Calculated properties

- LiAg₂FeF₆ in P2₁/c, no. 14: r2SCAN magnetization M 0.50 μB/atom
- ScNbB₄ in P6/mmm, no. 191: PBEsol calculated band gap 0.00 eV
- 3R-molybdenum diselenide in R3m, no. 160, -1% biaxial strain parallel to (0001): GFN1-xTB (tight binding) (remark: doubtful: it relaxed to a cell whose proportions differ from the given one's by over 8%) lowest zone-center optical phonon frequency (negative if imaginary) 133.4 cm⁻¹
- Sc2InBiO6 in Cm: SCAN hole eff. mass (directional harmonic avg.) 1.743 mₑ
- Ba₄Co₆MoO₁₆ in Fmm2, no. 42: PBE+U V/N 18.4 Å^3/atom
- MgSn₂TeO₆ in Fm3̄m, no. 225: PBEsol V/N 12.4 Å^3/atom
- Sr₂MoVO₆ in P4/mmm, no. 123: LDA V/N 11.4 Å^3/atom
- Ru₄Pt in I4/mmm, no. 139: PET-OMat-S (machine-learned potential) formation energy per atom 0.05 eV/atom
- Ga3P2As in Imm2: PBEsol transverse acoustic velocity vT in polycrystalline form 3.294 km/s, Debye temperature from elastic constants 394.8 K
- Fe (iron) in Fm3̄m, no. 225: PBE (remark: doubtful) magnetization M 0.00 μB/atom; vs measured: Fe (bcc, Im-3m): saturation moment per atom 2.2 μB
- NiCu₃ in I4/mmm, no. 139: PBE (remark: without LO-TO splitting) highest Γ-point phonon frequency 254 cm⁻¹
- GaB₂N₃ in Fmm2, no. 42: rVV10 formation energy per atom -0.84 eV/atom
- Mo2RuCu in P4mm, on the lattice of Ti2RuCu: PBE near-Fermi-level density of states (DOS, window half-width ≈ 0.2 eV) 1.043 states/eV per atom, ⟨vF⟩ 2.516 10⁵ m/s
- GaAl₂Sb₃ in P3m1, no. 156, -1.2% [0001] uniaxial strain: PBE (remark: without LO-TO splitting) highest Γ-point phonon frequency 318 cm⁻¹
- Cs2AuTlI6 in P4/mmm, at 8 GPa: r2SCAN+D4 (remark: doubtful) near-Fermi-level density of states (DOS, window half-width ≈ 0.2 eV) 0.164 states/eV per atom
- PtO₂ (platinum(IV) oxide), two-dimensional structure, biaxial strain ε∥ = +0.8%: HSE06@PBE ionisation energy 8.03 eV
- Cd2Sn2AsP3 in P1: HSE03 calculated band gap 0.77 eV
- BaTaO3 in P4/mmm, at 4 GPa: PBE calculated band gap 0.00 eV
- Pb₂BiSbS₆ in C2/m, no. 12: PBE formation energy per atom -0.20 eV/atom
- SiGa in I4̄m2, no. 119: PBE ρ 4.715 g/cm^3, mean NN distance 2.605 Å, lattice constant a 5.029 Å, unit-cell edge length c 2.724 Å, avg. NN distance at the Ga site (6 neighbors) 2.645 Å
- Y₄Pd₄AlBi in P4/m, no. 83, +3% [100] uniaxial strain: PBE unit-cell edge length c 3.828 Å, ρ 7.477 g/cm^3, mean NN distance 2.853 Å, shortest Y–X distance (X in the first shell) 2.868 Å, largest Y–ligand distance in the first coordination shell 3.494 Å, ⟨ε⊥⟩ -1.066 %
- GeSSe, two-dimensional structure, biaxial strain ε∥ = +0.8%: PBEsol (remark: doubtful) CBM depth below vacuum 5.58 eV
- tetragonal barium titanium oxide: rigid-ion Morse (force field) (remark: doubtful) bulk modulus 163 GPa; vs measured: bulk modulus 161.92 GPa
- Ge4SnC3 in P3m1: r2SCAN near-Fermi-level density of states (DOS, window half-width ≈ 0.2 eV) 0.206 states/eV per atom